Simulation summary

BaCaTe2 in R-3m / r2SCAN+rVV10 / Ca quadrupolar coupling constant C_Q (absolute value): 0.345 MHz / maximum calcium nuclear quadrupole resonance (NQR) frequency: 0.074 MHz / V_zz at the Te nucleus: -0.84 ×10²¹ V/m² / Te quadrupolar asymmetry parameter η_Q: 0.00
C18H14CuN8O8S2 in P-1 / r2SCAN+rVV10 / S quadrupolar coupling constant C_Q (absolute value): 30.9 MHz / maximum sulfur nuclear quadrupole resonance (NQR) frequency: 16.7 MHz
LiBa3RuIrO9 in P63mc / r²SCAN / Ru quadrupolar coupling constant C_Q (absolute value): 21.2 MHz / maximum ruthenium nuclear quadrupole resonance (NQR) frequency: 6.37 MHz
NbNiRhCu in I-4m2 / r²SCAN / Ni quadrupolar coupling constant C_Q (absolute value): 2.34 MHz / maximum nickel nuclear quadrupole resonance (NQR) frequency: 1.17 MHz / V_zz at the Rh nucleus: 0.99 ×10²¹ V/m² / Rh quadrupolar asymmetry parameter η_Q: 0.00 / V_zz at the Cu nucleus: -3.26 ×10²¹ V/m² / Cu quadrupolar asymmetry parameter η_Q: 0.00
Ba2Pt6GaGe in R-3m / r²SCAN / Ga quadrupolar coupling constant C_Q (absolute value): 50.7 MHz / maximum gallium nuclear quadrupole resonance (NQR) frequency: 25.4 MHz / V_zz at the Ge nucleus: 10.8 ×10²¹ V/m² / Ge quadrupolar asymmetry parameter η_Q: 0.00 / Ge quadrupolar coupling constant C_Q (absolute value): 51.0 MHz / maximum germanium nuclear quadrupole resonance (NQR) frequency: 8.50 MHz
C24H42As2Br2Pd in P-1 / r2SCAN+rVV10 / Br quadrupolar coupling constant C_Q (absolute value): 299 MHz / maximum bromine nuclear quadrupole resonance (NQR) frequency: 150 MHz
Cs2ReI4Cl2 in C2/m / r2SCAN+rVV10 / Re quadrupolar coupling constant C_Q (absolute value): 620 MHz / maximum rhenium nuclear quadrupole resonance (NQR) frequency: 186 MHz / V_zz at the Cl nucleus: 14.4 ×10²¹ V/m² / Cl quadrupolar asymmetry parameter η_Q: 0.00 / Cl quadrupolar coupling constant C_Q (absolute value): 28.5 MHz / maximum chlorine nuclear quadrupole resonance (NQR) frequency: 14.3 MHz
CsInP2O7 in P21/c / r²SCAN / In quadrupolar coupling constant C_Q (absolute value): 44.8 MHz / maximum indium nuclear quadrupole resonance (NQR) frequency: 7.26 MHz
NiAuO2 in P6_3/mmc / r2SCAN+U / O quadrupolar coupling constant C_Q (absolute value): 3.82 MHz / maximum oxygen nuclear quadrupole resonance (NQR) frequency: 1.15 MHz
VCr2Pd8 in C2/m / r²SCAN / Cr quadrupolar coupling constant C_Q (absolute value): 2.72 MHz / maximum chromium nuclear quadrupole resonance (NQR) frequency: 1.53 MHz
MgZnSnF6 in P312 / r²SCAN / Zn quadrupolar coupling constant C_Q (absolute value): 3.65 MHz / maximum zinc nuclear quadrupole resonance (NQR) frequency: 1.10 MHz / V_zz at the Sn nucleus: -1.83 ×10²¹ V/m² / Sn quadrupolar asymmetry parameter η_Q: 0.00 / V_zz at the F nucleus: -5.26 ×10²¹ V/m² / F quadrupolar asymmetry parameter η_Q: 0.71
NaAl(PO4)F in C2/c / r²SCAN / Al quadrupolar coupling constant C_Q (absolute value): 4.82 MHz / maximum aluminum nuclear quadrupole resonance (NQR) frequency: 1.35 MHz / V_zz at the P nucleus: -0.65 ×10²¹ V/m² / P quadrupolar asymmetry parameter η_Q: 0.93 / V_zz at the F nucleus: 10.3 ×10²¹ V/m² / F quadrupolar asymmetry parameter η_Q: 0.32